Calculated properties

CHGNet 0.3.0 (machine-learned potential) gives tetragonal Ba$_{2}$ScBiN$_{6}$ (P4/mmm) (uniaxial [110] strain of +2.4%) an E$_{strain}$ of 1.960 meV per atom and a uniaxial stress (tension positive) of 1.583 GPa.

PET-MAD-S 1.6 (machine-learned potential) predicts that tetragonal MgSc$_{2}$Ge$_{2}$ (P4/mbm) (+2.25% [001]/[110] shear strain) has an E$_{strain}$ of 2.136 meV per atom and a shearing stress of 1.577 GPa.

PBEsol gives rhombohedral ordered Sn$_{0.5}$Ge$_{0.25}$Si$_{0.25}$ (R$\bar{3}$m) ((11$\bar{2}$0) biaxial strain, ε = +1.2%) (remark: doubtful) an E$_{strain}$ of 2.341 meV per atom.

GFN1-xTB (tight binding) predicts that monoclinic In$_{2}$Ga$_{3}$P$_{4}$As (Cm) (uniaxial [100] strain of -1%) has an E$_{strain}$ of 0.779 meV per atom and a uniaxial stress (tension positive) of -1.045 GPa.

r²SCAN gives tetragonal RuAl$_{2}$ (I4/mmm) (uniaxial [110] strain of +2%) an E$_{strain}$ of 5.148 meV per atom and a uniaxial stress (tension positive) of 6.023 GPa.

PET-OMAD-S+D3(BJ) (machine-learned potential) gives 2H-YCuO$_{2}$ (P6$_{3}$/mmc) ((10$\bar{1}$0) biaxial strain, ε = +1.2%) an E$_{strain}$ of 3.627 meV per atom and a ⟨σ$_{∥}$⟩ (tension positive) of 3.181 GPa.

PET-OMat-S (machine-learned potential) predicts that tetragonal Hf$_{4}$MnCu (P4/mmm) (uniaxial [100] strain of -0.5%) has an E$_{strain}$ of 0.242 meV per atom and a uniaxial stress (tension positive) of -0.817 GPa.

MACE-MPA-0 (machine-learned potential) gives rock-salt cadmium selenide (ε = +1.5% along [001], all other strain components zero) an E$_{strain}$ of 1.448 meV per atom and a uniaxial stress (tension positive) of 1.252 GPa.

PET-MAD-S 1.6 (machine-learned potential) gives cubic molybdenum (Mo) (Im$\bar{3}$m) ((111) biaxial strain, ε = -0.75%) an E$_{strain}$ of 1.844 meV per atom and a ⟨σ$_{∥}$⟩ (tension positive) of -2.506 GPa.

MACE-MPA-0+D3(BJ) (machine-learned potential) gives rhombohedral In$_{6}$AlP$_{5}$Sb$_{2}$ (R3m) ((0001)-plane biaxial strain: +2.4%, cell clamped out of plane) an E$_{strain}$ of 13.29 meV per atom and a ⟨σ$_{∥}$⟩ (tension positive) of 3.089 GPa.

SevenNet-l3i5 (machine-learned potential) gives hexagonal Sc$_{2}$TiO (P6$_{3}$/mmc) ((0001) biaxial strain, ε = +1%) an E$_{strain}$ of 1.662 meV per atom and a ⟨σ$_{∥}$⟩ (tension positive) of 1.576 GPa.

PET-OMat-S (machine-learned potential) predicts that tetragonal In$_{3}$Sb$_{2}$As (I4/mmm) (ε = +1.6% along [110], all other strain components zero) has an E$_{strain}$ of 2.039 meV per atom and a uniaxial stress (tension positive) of 1.442 GPa.

MACE-MPA-0 (machine-learned potential) predicts that Pd9NiAg2 (P4/mmm) (-3% biaxial strain in the (001) plane, other dimensions held) has an E$_{strain}$ of 27.72 meV per atom and a ⟨σ$_{∥}$⟩ (tension positive) of -10.46 GPa.

MACE-MPA-0 (machine-learned potential) predicts that UFe2P2 (P4/nmm) (+1% isotropic strain within the (001) plane) has an E$_{strain}$ of 2.123 meV per atom and a ⟨σ$_{∥}$⟩ (tension positive) of 2.465 GPa.

MEAM (force field) gives Co3Pt (I4/mmm) (-4.5% uniaxial strain along [001], other dimensions held) an E$_{strain}$ of 23.64 meV per atom and a uniaxial stress (tension positive) of -13.88 GPa.

AM05 predicts that cubic LaAlF$_{6}$ (Fm$\bar{3}$m) (uniaxial [110] strain of -1%) has an E$_{strain}$ of 0.245 meV per atom and a uniaxial stress (tension positive) of -0.447 GPa.